Simulation summary

compound, symmetry, functional, remark, result
SrAu2In2, P4/nmm, r2SCAN, -, "abs. cross section per particle volume (small sphere in water, 400–700 nm) 28 μm²/μm³; abs. cross section per particle volume (small sphere in water, 700–1350 nm) 4.5 μm²/μm³"
intermetallic Y5AgAu4, "P4/mmm, #123", r2SCAN, -, real part of the dielectric function at 633 nm -3.6; imaginary permittivity ε″ at 633 nm 5.3
sodium lithium zirconium selenide Na3LiZr2Se6, "C2/m, #12", r2SCAN, -, energy above the convex hull 0.0 meV/atom; cohesive energy per atom 4.16 eV per atom; crystal density 4.37 g/cc
intermetallic Ca2YGa6, "P6/mmm, #191", r2SCAN, -, ⟨V_Bader⟩(Ca) 14.7 Å3; ⟨V_Bader⟩(Y) 17.8 Å3; ⟨V_Bader⟩(Ga) 25.3 Å3
gold bismuth antimonide Au4BiSb, "Amm2, #38", r2SCAN, -, calculated energy gap including spin-orbit interaction 0.00 eV
NaCa2AsO, "P4/mmm, #123", r2SCAN, -, band gap Eg neglecting spin-orbit coupling (r2SCAN) 1.30 eV
intermetallic La2Au5Al3, "Ibam, #72", r2SCAN, -, electron occupation of the 3p subshell per aluminum atom 2.4; barycentre of the filled part of the Al 3p band referenced to the Fermi energy -3.11 eV
Ni3PdSi4, P21/m, r2SCAN, -, formation energy per atom -0.5 eV per atom
Y2CuIn, Fm-3m, r2SCAN, -, imaginary part of the interband dielectric function at 3 eV 12; imaginary part of the interband dielectric function at 5 eV 5.1
CrSbO4 (chromium antimonate), "I-4m2, #119", r2SCAN+U, -, Sb quadrupolar coupling constant CQ (absolute value) 201 MHz; highest nuclear quadrupole resonance frequency of antimony 60.2 MHz
intermetallic Mg8Pd2Sn3, "Cmmm, #65", r2SCAN, -, calculated energy gap including spin-orbit interaction 0.00 eV
Nb9Mo7, Pm-3m, r2SCAN, -, real part of the dielectric function at 633 nm -3.1; imaginary permittivity ε″ at 633 nm 21
intermetallic Y6CuZn5, "Cmmm, #65", r2SCAN, -, "Drude plasma frequency 3.69 eV; rms band velocity at the Fermi level 3.70 ×10⁵ m/s; resistivity–mean free path product (ρλ) 14.3 ×10⁻¹⁶ Ω m²; lowest Drude plasma frequency 3.49 eV; ωp,max 3.86 eV; figure of merit ρλ along the optimal transport axis 13.3 ×10⁻¹⁶ Ω m²"
intermetallic GdSn2, "Cmcm, #63", r2SCAN, "metallic, and in good metals electrons carry most of the heat", carrier thermal conductivity LσT at room temperature calculated with PBEsol 26 W/m·K; K/G 1.51; vl 3.75 km/s; transverse acoustic velocity 2.22 km/s; average sound speed v_avg 2.46 km/s; ΘD 245 K; minimum lattice thermal conductivity 0.51 W/m·K
magnesium zirconium sulfide Mg2ZrS4, "P4122, #91", r2SCAN shifted to the HSE06 gap, -, no(589 nm) 2.59; nc(589 nm) 2.60
Eu2(CN2)F2, P-3m1, r2SCAN, -, electron occupation of the 5d subshell per europium atom 0.7; mean energy of the filled europium 5d states measured from the valence band edge -7.28 eV; electron occupation of the 4f subshell per europium atom 7.0; mean energy of the filled europium 4f states measured from the valence band edge -0.16 eV; electron occupation of the 2p subshell per carbon atom 1.9; mean energy of the filled carbon 2p states measured from the valence band edge -7.77 eV